With DFT-r2SCAN, we obtain for an In atom (bonded to 5 O; 3.49 Å from the defect) at an O vacancy holding one H (charge -1; as H on metal; the missing O was bonded to 2 In and 1 Ga; nearest metals Ga at 1.7 Å, In at 2.6 Å, Ga at 3.2 Å, Zn at 3.3 Å and In at 3.5 Å) in InGaZnO4 (amorphous, low density, 4.75 g/cm³) (remark: not checked against measurements; a learned potential made the glass; it may ionize in a larger cell; metals trap two of the electrons, and in HSE06 such forms are almost never as stable as charge +1; without the cell's charged background, about 0.2 eV higher per unit of positive charge; with the core hole its sign may differ) an initial-state In 1s core-level binding energy shift relative to the In average in the defect-free film of 0.16 eV and a defect-induced initial-state shift in the In 1s binding energy of the same atom of 0.12 eV.